Computed values

MgCrSi (space group #129) / time-dependent r²SCAN / energy loss at the strongest EEL peak by time-dependent density functional theory: 16.5 eV